[transition-state theory on r²SCAN+rVV10] amorphous InGaZnO4 with 6.9 OH groups per square nanometer, reaction O-H* + O-Zr(C5H5)(NMe2)2* → (O)2Zr(C5H5)(NMe2)* + HNMe2 (later ligand exchange; following O-H* + ZrCp(NMe2)3 → O-Zr(C5H5)(NMe2)2* + HNMe2; the grafted Zr is bonded to two O of the surface), lateral cell area of 1.16 nm² (remark: this method missed its lab check on barriers; a higher saddle may lie on the way; may be largely strain; one patch of a glass that a learned potential made; the products lie above the transition state): log10 of the rate constant of crossing the barrier in s⁻¹ (100 °C) = 3.8, log10 of the rate constant of crossing the barrier in s⁻¹ (200 °C) = 5.7, log10 of the rate constant of crossing the barrier in s⁻¹ (300 °C) = 6.9, log10 of the rate constant of crossing the barrier in s⁻¹ (400 °C) = 7.7
[transition-state theory on HSE06-D3(BJ)//r²SCAN+rVV10] β-Si3N4(0001) surface with 6.0 NH2/nm² and 6.0 NH/nm², reaction N-Hf(NH2)(NMe2)2* + NH3 → N-Hf(NH2)2(NMe2)* + HNMe2 (co-reactant's ligand exchange; following N-H* + Hf(NMe2)4 → N-Hf(NMe2)3* + HNMe2 and then N-Hf(NMe2)3* + NH3 → N-Hf(NH2)(NMe2)2* + HNMe2; the grafted Hf is bonded to one NH and one NH2 of the surface), lateral cell area of 1.50 nm² (remark: r2SCAN+rVV10 missed its lab check on barriers; the products lie above the transition state): log10 of the rate constant of crossing the barrier in s⁻¹ (from the adsorbed state, 300 °C) = 7.2, log10 of the rate constant of crossing the barrier in s⁻¹ (from the adsorbed state, 400 °C) = 8.0
[transition-state theory on ωB97M-V//r²SCAN+rVV10] hydrogen-passivated silicon (001) 2×1 surface with one buried Ge atom just under the reaction site, reaction SiCl2(g) + H* → SiHCl2* (insertion in a surface bond) at a surface Si atom, lateral cell area of 2.36 nm² (remark: not checked against measurements): log10 of the rate constant of crossing the barrier in s⁻¹ (from the adsorbed state, 800 °C) = 8.4, log10 of the rate constant of crossing the barrier in s⁻¹ (from the adsorbed state, 1000 °C) = 9.0
[transition-state theory on r²SCAN+rVV10] otherwise H-terminated Si(110), reaction F* + H* → HF(g) (recombinative desorption) at two bonded surface atoms (Si-F and Si-H), lateral cell area of 1.25 nm² (remark: this method missed its lab check on barriers; the products lie above the transition state): log10 of the rate constant of crossing the barrier in s⁻¹ (400 °C) = -9.5, log10 of the rate constant of crossing the barrier in s⁻¹ (600 °C) = -4.3, log10 of the rate constant of crossing the barrier in s⁻¹ (800 °C) = -1.0, log10 of the rate constant of crossing the barrier in s⁻¹ (1000 °C) = 1.3
[transition-state theory on HSE06-D3(BJ)//r²SCAN+rVV10 with a ωB97M-V cluster correction] amorphous SiO2 surface bearing 1.4 free OH groups per square nanometer, etch step (*O)3Si(OH) + HF(g) → (*O)2SiF(OH) + *OH (HF breaking the Si-O back bond), scission of the 1.64 Å bond at the Si with starting Si-O bonds of 1.62, 1.64, 1.64 and 1.66 Å, in-plane cell area 1.45 nm² (remark: r2SCAN+rVV10 missed its lab check on barriers; a lower adsorbed state, with the proton already passed, may exist; one patch of a glass that a learned potential made; one site of one small amorphous model; the surface is metastable, as it has a lower form): log10 of the rate constant of crossing the barrier in s⁻¹ (from the adsorbed state, 25 °C) = -6.9, log10 of the rate constant of crossing the barrier in s⁻¹ (from the adsorbed state, 250 °C) = 1.1, log10 of the rate constant of crossing the barrier in s⁻¹ (from the adsorbed state, 600 °C) = 5.4
[transition-state theory on rev-vdW-DF2//r²SCAN+rVV10] Ge(100)-(2×1), with one OH and one H on each dimer, and every OH on the same side of the row, etch step (*Ge)2(*GeH)Ge(OH) + HF(g) + H2O(g) → (*Ge)2(*GeH)GeF + H2O(g) + H2O(g) (HF replacing OH, with H2O as the proton's relay), at a site where one Ge atom starts bonded to O at 1.80, Ge at 2.44, Ge at 2.45, Ge at 2.51 Å, 1.28 nm² cell (remark: r2SCAN+rVV10 missed its lab check on barriers; the products lie above the transition state): log10 of the rate constant of crossing the barrier in s⁻¹ (from the adsorbed state, 25 °C) = 5.2, log10 of the rate constant of crossing the barrier in s⁻¹ (from the adsorbed state, 250 °C) = 8.2, log10 of the rate constant of crossing the barrier in s⁻¹ (from the adsorbed state, 600 °C) = 9.8
[transition-state theory on ωB97M-V//r²SCAN+rVV10] uncovered (0001) face of alpha-phase Al2O3, reaction NH3 → NH2* + H* (dissociative adsorption), lateral cell area of 1.37 nm² (remark: r2SCAN+rVV10 missed its lab check on barriers): log10 of the rate constant of crossing the barrier in s⁻¹ (from the adsorbed state, 100 °C) = -0.4, log10 of the rate constant of crossing the barrier in s⁻¹ (from the adsorbed state, 200 °C) = 2.0, log10 of the rate constant of crossing the barrier in s⁻¹ (from the adsorbed state, 300 °C) = 3.7, log10 of the rate constant of crossing the barrier in s⁻¹ (from the adsorbed state, 400 °C) = 4.8
[transition-state theory on rev-vdW-DF2//r²SCAN+rVV10] hydroxylated monoclinic HfO2(-111) surface with terminal and bridging OH densities of 2.3 and 2.3 nm⁻², respectively, reaction O-H* + Hf(MeCp)2Me(OMe) → O-Hf(MeCp)Me(OMe)* + MeCpH (first ligand exchange), lateral cell area of 1.31 nm² (remark: r2SCAN+rVV10 missed its lab check on barriers; a higher saddle may lie on the way; crowded by its periodic images): log10 of the rate constant of crossing the barrier in s⁻¹ (from the adsorbed state, 100 °C) = -1.4, log10 of the rate constant of crossing the barrier in s⁻¹ (from the adsorbed state, 200 °C) = 1.6, log10 of the rate constant of crossing the barrier in s⁻¹ (from the adsorbed state, 300 °C) = 3.5, log10 of the rate constant of crossing the barrier in s⁻¹ (from the adsorbed state, 400 °C) = 4.9
[transition-state theory on HSE06-D3(BJ)//r²SCAN+rVV10] clean InP(110), reaction H2S(g) → SH* + H* (dissociative adsorption; SH goes to the In atom and H to the P atom) at two top atoms that surface each other across a trough (bare In and bare P), 1.47 nm² cell (remark: r2SCAN+rVV10 missed its lab check on barriers): log10 of the rate constant of crossing the barrier in s⁻¹ (from the adsorbed state, 400 °C) = 11.4, log10 of the rate constant of crossing the barrier in s⁻¹ (from the adsorbed state, 550 °C) = 11.6, log10 of the rate constant of crossing the barrier in s⁻¹ (from the adsorbed state, 700 °C) = 11.8
[transition-state theory on r²SCAN+rVV10] uncovered Mo(110) surface, etch step CH3F(g) → CH3 (on 3 Mo) + F (on 3 Mo) (CH3F breaking its C-F bond), A = 1.12 nm² per surface cell (remark: not checked against measurements; its electronic state is in doubt): log10 of the rate constant of crossing the barrier in s⁻¹ (from the adsorbed state, 25 °C) = 0.2, log10 of the rate constant of crossing the barrier in s⁻¹ (from the adsorbed state, 250 °C) = 5.4, log10 of the rate constant of crossing the barrier in s⁻¹ (from the adsorbed state, 600 °C) = 8.3
[transition-state theory on HSE06-D3(BJ)//r²SCAN+rVV10] GaN(10-10) with every surface Ga capped by one NH2 and every surface N by one H, reaction N-GaMe2* + NH2 → N-GaMe(CH2)* + NH3 (hydrogen abstraction by a radical; following N-H* + GaMe3 → N-GaMe2* + CH4; the grafted Ga is bonded to one N and one NH2 of the surface), lateral cell size 0.99 nm² (remark: not checked against measurements): log10 of the rate constant of crossing the barrier in s⁻¹ (from the adsorbed state, 300 °C) = 9.0, log10 of the rate constant of crossing the barrier in s⁻¹ (from the adsorbed state, 400 °C) = 9.2
[transition-state theory on r²SCAN+rVV10] bare wurtzite ZnO(10-10), ligand transfer O* + COF2 → O-COF* + F*, which hands F to a top Zn atom (originally bonded to 3 O), 1.34 nm² cell (remark: not checked against measurements): log10 of the rate constant of crossing the barrier in s⁻¹ (from the adsorbed state, 150 °C) = 10.9, log10 of the rate constant of crossing the barrier in s⁻¹ (from the adsorbed state, 250 °C) = 11.2, log10 of the rate constant of crossing the barrier in s⁻¹ (from the adsorbed state, 350 °C) = 11.5